DFT results

transition-state theory on r2SCAN+rVV10 run on amorphous SiO2 with 4.1×10¹⁴ OH/cm², reaction iPrOH → OiPr* + H* (by O-H scission, opening one of the surface's Si-O bonds; iPrOH = isopropanol), 1.45 nm² supercell, gas pressure 10 Pa (remark: this method missed its lab check on sticking probabilities; a higher saddle may lie on the way; a lower path may exist; one patch of a glass that a learned potential made; the slab has a lower form; with estimated vibrations) finished: Arrhenius Ea of the reaction from the adsorbed state at 250 °C = 1.32 eV, log10(A / s⁻¹) for the reaction from the adsorbed state at 250 °C = 13.0, log10(k/s⁻¹) from the adsorbed state at 250 °C = 0.2, log10(k_rev/s⁻¹) at 250 °C = 1.5, log10 of the site-normalised forward rate (s⁻¹) at 250 °C, reverse step neglected = -3.1